GGA-PBEsol predicts that Ga3ZnY (space group I4mm, tetragonal) has a lowest ω_opt(Γ) (< 0 if imaginary) of 36.96 cm^-1, an ab-plane electron-phonon resistivity at room temperature of 20.24 μΩ·cm, a phonon-limited resistivity along the c axis at room temperature of 52.33 μΩ·cm, an electron-phonon interaction constant lambda of 0.341 and a 300 K electron mean free path of 9.892 nm.
SevenNet-l3i5+D3(BJ) (machine-learned potential) gives BiAgOSe (space group P4/nmm, tetragonal) (biaxial ε∥ = +1.5%, (110) plane) a lowest ω_opt(Γ) (< 0 if imaginary) of 25.75 cm^-1.